Computed values

Crystal & Symmetry & Case & Theory & Result \\
\hline
HgZnTe2 & I-42d & - & AMSET without the carriers' screening of phonons (r2SCAN's bands fitted to HSE06's, with spin-orbit coupling) & n-type Seebeck coefficient S (10¹⁹ cm⁻³, 900 K, AMSET) -136 uV/K; polar optical phonon scattering rate of electrons in the pure crystal at 900 K 78.3 per ps; relative contribution of polar optical phonons to electron scattering in the pure crystal at 900 K 94 % \\
In7AlAs8 & F-43m & temperature: 900, carriers: electrons, doping: 19 & AMSET, without screening, in r2SCAN with spin-orbit coupling & n-type Seebeck coefficient S (10¹⁹ cm⁻³, 900 K, AMSET) -103 uV/K \\
Ba4Cu2O7 (barium copper oxide) & #12 & temperature: 900, bands: hse06, carriers: electrons, doping: 19 & AMSET without the carriers' screening of phonons (r2SCAN's bands fitted to HSE06's, with spin-orbit coupling) & n-type Seebeck coefficient S (10¹⁹ cm⁻³, 900 K, AMSET) -518 uV/K; (S²σ)_max (n-type, T = 900 K, AMSET) 0.7 μW/(cm K²); (S²σ)_max along the best-performing axis (n-type, T = 900 K, AMSET) 1.9 μW/(cm K²); ratio of the maximum n-type power factor along the best axis to the worst-axis power factor at the same carrier concentration (AMSET, 900 K) 28.3; maximum figure of merit zT under electron doping at 900 K using an assumed lattice thermal conductivity 0.07 \\